Computed values

Q: What does optB88-vdW//r2SCAN+rVV10 give for the reaction Mo(CO)6 → Mo(CO)5* + CO* at a full inhibitor layer of isopropanol (bound by iPrOH → C3H7O* + ½ H2; 5.0 per nm²), less one molecule per cell, on bare TiN(100) slab (1.78 nm² periodic slab model) (remark: not checked against measurements)?
A: The reaction energy from the separated reactants to the adsorbed products is 0.57 eV.